Simulation summary

Crystal; Symmetry; Method; Result
TaPdPt; Ama2; DFT (r2SCAN); bulk elastic modulus 241 GPa
Sr₃PuRe₂N₈; P3̄m1; DFT (r2SCAN); "electron density-of-states effective mass 6.9 mₑ; electron effective density of states (Nc) at 300 K 4.5e+20 cm^-3; energy distance to the next-lowest conduction band with the same spin orientation 0.33 eV; effective hole mass 3.0 mₑ; density of states effective mass of holes 3.5 mₑ; valence-band effective DOS at 300 K 1.6e+20 cm^-3"
Co₄Cu; I4/m; DFT (r2SCAN); "mean atoms-in-molecules (AIM) basin volume for Co 10.9 Å³; mean atoms-in-molecules (AIM) basin volume for Cu 10.9 Å³"
Y₂Pt₃ZnGa₄; P4̄m2; DFT (r2SCAN); V/N 18.3 Å^3/atom
Mg2TiRh4Ga; P4/mmm; DFT (r2SCAN); "reflectance (λ = 450 nm) 53 %; reflectance (λ = 550 nm) 50 %; reflectance (λ = 633 nm) 51 %; reflectance (λ = 650 nm) 51 %"
ZrZn₅; Cmmm; DFT (r2SCAN); density of states at the Fermi energy 0.34 per eV per atom
Zr₃MnGa₃Ge₂; P6̄2m; DFT (r2SCAN); "EFG tensor eigenvalue Vzz for Zr 2.36 ×10²¹ V/m²; EFG asymmetry parameter η at the Zr site 0.59; magnitude of CQ(Zr) 10.0 MHz; highest-frequency Zr NQR line 2.84 MHz; EFG tensor eigenvalue Vzz for Mn 1.69 ×10²¹ V/m²; EFG asymmetry parameter η at the Mn site 0.19"
AlPSe; C2/m; r2SCAN+rVV10; "ratio of bulk to shear moduli (K/G) 1.53; longitudinal sound velocity 3.66 km s⁻¹; transverse speed of sound 2.16 km s⁻¹; Debye velocity 2.40 km s⁻¹; Debye temperature 248 K; amorphous limit of the lattice thermal conductivity 0.54 W/(m·K)"
Nb₂Mn₃Si; P6₃/mmc; DFT (r2SCAN); net magnetic moment μ 0.00 μB/atom
YPt₂Si; Pnma; DFT (r2SCAN); "reflectance (λ = 450 nm) 48 %; reflectance (λ = 550 nm) 51 %; reflectance (λ = 633 nm) 50 %; reflectance (λ = 650 nm) 50 %"
C₁₁H₁₀N₂O₃S; P1̄; r2SCAN+rVV10; V/N 9.3 Å^3/atom
SrCuCo2F8; Cmmm; r2SCAN+U shifted to the HSE06 gap; "direct optical absorption onset E_onset at 1 μm⁻¹ 3.73 eV; computed absorption edge offset above Eg 0.33 eV; direct optical absorption onset E_onset at 10 μm⁻¹ 4.76 eV; linear absorption coefficient (direct transitions, 589 nm) 0.00 per μm; maximum theoretical PV efficiency for a 0.5-micrometer-thick absorber (direct absorption only) 0.4 %"